DFT results

MnCo7As24 (No. 148) was studied in r²SCAN, where its formation enthalpy equals -0.3 eV/atom.